Q: What does r2SCAN+rVV10 give for RbLiBa2Hg2Se2S2F2 [C2/m]?
A: The shear elastic modulus is 20 GPa and the tensile modulus is 51 GPa.

Q: What does DFT (r2SCAN) give for SrMg₂I₆ [P-31m]?
A: The shear elastic modulus is 10 GPa and the tensile modulus is 27 GPa.